Formula & Symmetry & Method & Remark & Enthalpy of mixing ΔH$_{mix}$ from the I41/amd end members Pb$_{2}$SeTe and Sn$_{2}$SeTe [meV per atom] \\
\hline
SnPbSeTe & I$\bar{4}$m2 & GGA-PBEsol & doubtful: the cell and its end members may not have kept one structure & 5.926 \\
Sn$_{3}$PbSe$_{2}$Te$_{2}$ & Imm2 & TPSSh & doubtful: it includes the strain energy of another functional's geometry & 3.563 \\